Calculated properties

rhombohedral perovskite lanthanum gallium oxide | PBEsol | formation energy -2.77 eV/atom
Mg2Pd3Sb [P-3m1], (10-10) surface, 3.9 Å film | r2SCAN | work function 3.95 eV
Pt2Ni12Si7 [P-6] | PBEsol | elastic constant C33 219.9 GPa | elastic constant C44 91.99 GPa | Poisson's ratio (Hill average) 0.359
MgZnSi2O6 [C2/c], (110) surface, 12.9 Å film | HSE06 | surface energy 0.91 J/m2
FePd2Cu [P4/mmm, tetragonal], (110) surface plane, 5.8 Å film | PBEsol (remark: doubtful) | spin polarisation near the Fermi level -68.77 %
PtSn2Nb2S10 [Cm, monoclinic], atomically thin sheet, 1 layer | rVV10 | electron affinity 5.83 eV
TaSi2 (tantalum disilicide) [P3_212, trigonal], substitutional vanadium on the silicon site, 1 in 18 | r2SCAN | lattice constant a 4.770 Å | lattice constant c 6.625 Å | mean distance from the doped site to its 14 nearest neighbours 2.837 Å | change in volume per atom 0.610 %
ZrInTe [I4/mmm, tetragonal] | MACE-MPA-0 (machine-learned potential) | elastic constant C44 40.03 GPa | Poisson's ratio (Hill average) 0.295 | longitudinal speed of sound in a polycrystal 4.151 km/s | transverse speed of sound in a polycrystal 2.238 km/s | elastic Debye temperature 256.4 K
Li2HgBr4 [P-42m], In substituting for Hg, 1 in 4 | PBEsol | substitution energy -0.15 eV
La2Ag2O5 [C2/m, monoclinic] | mBEEF | density of states within about 0.4 eV of the Fermi level 0.211 states/eV per atom
Sc2Ti2Ge2N [I4/mmm], (100) surface, 6.0 Å film | PET-MAD-S 1.6 (machine-learned potential) | surface energy 1.81 J/m2
FePt5Zn4 [P4/mmm, tetragonal], (110) surface plane, 7.9 Å film | r2SCAN+rVV10 | surface energy 2.22 J/m2
SnZnHg2S4 [P-42m, tetragonal] | PET-OMat-S (machine-learned potential) (remark: doubtful: the cell and its end members may not have kept one structure) | energy of mixing from SnHg3S4 and SnZn3S4 in the P-43m structure -2.363 meV/atom
VGe2 [P6222] | r2SCAN | volume 14.4 Å³/atom
KInTe2 [I4/mcm, tetragonal], neutral vacancy on the potassium sublattice, 32-atom cell | r2SCAN | mean outward shift of the defect site's first shell of neighbours -0.056 Å | largest shift of a host atom 0.412 Å
U2Co2Sn [P4/mbm, tetragonal], (100) surface plane, 3.6 Å film | PBEsol | surface energy 1.96 J/m2